Simulation summary

Compound & Symmetry & Case & Functional & Result \\
\hline
YCu4Si2 & Cmmm & - & r2SCAN, from the Fermi surface & mean plasma energy ħω_p 6.13 eV \\
VTi$_{4}$Si$_{3}$(001) surface & I4/mcm & - & BEEF-vdW, on RPBE's structures & H adsorption energy (BEEF-vdW) -1.03 eV; S adsorption energy (BEEF-vdW) -3.17 eV; BEEF-vdW adsorption energy of H relative to that of S 2.14 eV \\
Sn$_{5}$Te$_{6}$(131) surface & C2/m & - & r2SCAN & surface energy σ 0.2 J/m² \\
Zn$_{3}$Ni$_{4}$Mn & I4/mmm & - & r2SCAN & E$_{form}$ -0.2 eV/atom \\
Al$_{3}$Co$_{4}$Ta & I4/mmm & - & r2SCAN & K$_{0}$ 198 GPa \\
HfNa$_{2}$Si$_{2}$O$_{7}$ & P-1 & atoms: as cut & G0W0@r2SCAN & bandgap calculated with G0W0 7.92 eV \\
Mg8Au6Al & Pm-3m & - & r2SCAN & net magnetization 0.0 μ_B/atom \\
LaAg3S3 & R-3 & - & r2SCAN & density 5.78 g cm⁻³; energy above the convex hull of competing phases 37 meV atom⁻¹; crystal binding energy relative to isolated atoms 4.02 eV/atom \\